1. amorphous In-Ga oxide (In:Ga = 3:1), In atom (bonded to 6 O; 3.96 Å from the defect) at an O vacancy (charge +2; the missing O was bonded to 2 In and 1 Ga; nearest metals In at 2.1 Å, Ga at 2.4 Å, In at 2.8 Å, In at 3.1 Å and In at 3.5 Å): r²SCAN (remark: such values missed their lab check, which had only other elements; a learned potential made the glass; includes a lasting rearrangement of the glass) indium-115 quadrupolar coupling C_Q -149 MHz, EFG tensor asymmetry 0.53
2. Cl in place of one Ni atom in the top plane of the ferromagnetic Ni(111) surface, chlorine relaxes away from the ideal site: BEEF-vdW on rescaled rev-vdW-DF2 geometries (remark: the same calculation in rev-vdW-DF2 missed its lab check on pure metals; metastable, as the impurity lies lower away from the site) E_sub (Cl from HCl(g) − ½ H2(g), Ni to FM bulk Ni) -0.33 eV, impurity segregation energy, E(this site) − E(same site type 4.0 Å deep) -3.47 eV
3. Ti at an W site in a-WSi2, averaged over sites: r²SCAN (remark: not checked against measurements; a learned potential made the glass; sites were chosen for an easy hop of the host's atom) binding energy to a neighboring W vacancy (positive = attractive) -0.23 eV, migration barrier into a neighboring W vacancy 1.27 eV, difference in vacancy-mediated diffusion activation energy from W self-diffusion, taken as barrier difference less vacancy binding energy -0.86 eV
4. a-Ga-Zn-O (cation ratio Ga:Zn = 1:1), Ga atom (bonded to 4 O; 2.63 Å from the defect) at interstitial H (charge +1; as a hydroxyl; nearest metals Ga at 2.3 Å, Zn at 2.3 Å, Ga at 2.4 Å, Ga at 2.6 Å and Zn at 2.8 Å): r²SCAN (remark: not checked against measurements; a learned potential made the glass; without the cell's charged background, about 0.2 eV higher per unit of positive charge; with the core hole its sign may differ) initial-state ΔBE(Ga 1s) vs. the Ga mean in the defect-free film 0.22 eV, Ga 1s binding energy shift in the initial-state approximation, relative to the same atom without the defect 0.30 eV
5. HfZrO4 (Pc), Pt substitutional on Hf (Pt_Hf), total magnetic moment 0 μB for q = -2 and 1 μB for q = -3, metastable configuration at q = -3: DD-r2SCAN (remark: one charge is never the lowest (negative U)) total mass-weighted distortion ΔQ (-2/-3) 2.44 amu^½ Å, maximum atomic displacement between charge states -2 and -3 0.28 Å
6. gas-phase reaction Si(OMe)3(OiPr) → SiH(OMe)3 + Me2CO: PBE0-D3(BJ) (remark: not checked against measurements) one-step activation enthalpy at 298 K 280.4 kJ/mol, entropy change from reactants to transition state at 298 K and 1 bar, one step -18 J/(mol K)
7. N solute at the Σ3 (111)[1-10] STGB in fcc Ir, solute on the Ir site 1.9 Å away from the interface plane, boundary area of 0.77 nm² per solute atom: r²SCAN (remark: this method missed its lab check; the solute relaxes over 1 Å off that site) segregation energy from interstitial solution in bulk iridium (negative when the solute is bound) 0.79 eV
8. HCl adsorbed on α-cristobalite SiO2(101) with 2.4 OSiMe3 and 2.4 OH per nm², coverage 0.61 per nm², intact: RPA@PBEsol//r2SCAN+rVV10 (remark: not checked against measurements; distant slab atoms move, so it may depend on the cell's size; one of several forms of this termination) binding energy to the surface (negative if bound) -0.30 eV